{"compound": "Sr5Ti4O13 member of the Ruddlesden-Popper homologous series", "system": "(001) film clamped to the lattice of SrMoO3, space group Cmc21, the ideal Ruddlesden-Popper cell's axes a ≤ b", "method": "r²SCAN+rVV10", "remark": "not checked against measurements", "polar displacement parallel to a averaged over titanium sites [Å]": 0.083, "average polar shift of Ti in the b direction [Å]": 0.083, "average Ti polar off-centering along c [Å]": 0.000}
{"compound": "anatase TiO2 with 3 Ce for Ti in 8 formula units", "system": "one quasi-random cell, stress-free, space group P1, the ideal anatase cell's axes a ≤ b", "method": "DFT-PBEsol", "remark": "not checked against measurements; the anatase cell is probably only metastable; the anatase cell is partly reconstructed; functionals give different forms of the anatase cell; functionals disagree on how polar it is; includes local shifts around the defects", "polar displacement parallel to a averaged over titanium sites [Å]": 0.057, "average polar shift of Ti in the b direction [Å]": 0.073, "average Ti polar off-centering along c [Å]": 0.006, "ionic polarisation using formal charges [μC/cm2]": 7.1}
{"compound": "Hf-substituted perovskite SrTiO3 (1 Hf on Ti sites per 4 formula units)", "system": "(001)-oriented film under +2% biaxial strain, space group P1, pseudocubic setting with a ≤ b", "method": "r²SCAN+rVV10", "remark": "not checked against measurements; for one orientation of the dopants; omits the quantum motion that keeps real SrTiO3 non-polar; includes local shifts around the defects", "polar displacement parallel to a averaged over titanium sites [Å]": 0.108, "average polar shift of Ti in the b direction [Å]": 0.107, "average Ti polar off-centering along c [Å]": 0.038}
{"compound": "La/Al co-doped CaTiO3 perovskite (3 La replacing Ca and 3 Al replacing Ti per 8 f.u.)", "system": "single quasirandom supercell with P1 symmetry at zero stress, pseudocubic axes a, b, c from shortest to longest", "method": "DFT (LDA)", "remark": "not checked against measurements; the perovskite cell's tilts and polarity may come from its cation order; includes local shifts around the defects", "polar displacement parallel to a averaged over titanium sites [Å]": 0.000, "average polar shift of Ti in the b direction [Å]": 0.016, "average Ti polar off-centering along c [Å]": 0.043}
{"compound": "perovskite SrTiO3 with 1 Al for Ti and 1 Ta for Ti in 8 formula units", "system": "lowest arrangement found, stress-free, space group Pm, pseudocubic axes a ≤ b ≤ c", "method": "DFT-PBEsol", "remark": "not checked against measurements; omits the quantum motion that keeps real SrTiO3 non-polar; includes local shifts around the defects", "polar displacement parallel to a averaged over titanium sites [Å]": 0.032, "average polar shift of Ti in the b direction [Å]": 0.034, "average Ti polar off-centering along c [Å]": 0.000}
{"compound": "perovskite SrTiO3 with 2 Ta for Ti and 1 Sr vacancy in 4 formula units", "system": "lowest arrangement found, stress-free, space group C2, pseudocubic axes a ≤ b ≤ c", "method": "DFT (LDA)", "remark": "not checked against measurements; omits the quantum motion that keeps real SrTiO3 non-polar; includes local shifts around the defects", "polar displacement parallel to a averaged over titanium sites [Å]": 0.000, "average polar shift of Ti in the b direction [Å]": 0.000, "average Ti polar off-centering along c [Å]": 0.027}
{"compound": "rutile-phase TiO2 containing 1 Mg and 2 Sb in place of Ti atoms per 8 formula units", "system": "most stable configuration found, fully relaxed cell, orthorhombic Imm2, parent rutile axes with a ≤ b", "method": "r²SCAN+rVV10", "remark": "not checked against measurements; undoped rutile TiO2 comes out much too soft; includes local shifts around the defects", "polar displacement parallel to a averaged over titanium sites [Å]": 0.000, "average polar shift of Ti in the b direction [Å]": 0.000, "average Ti polar off-centering along c [Å]": 0.036}
{"compound": "rutile TiO2 with 1 Si for Ti in 8 formula units", "system": "(110) film clamped to the lattice of RuO2, space group P1, the ideal rutile cell's axes a ≤ b", "method": "DFT-PBEsol", "remark": "not checked against measurements; for one orientation of the dopants; undoped rutile TiO2 comes out much too soft; includes local shifts around the defects", "polar displacement parallel to a averaged over titanium sites [Å]": 0.015, "average polar shift of Ti in the b direction [Å]": 0.010, "average Ti polar off-centering along c [Å]": 0.073}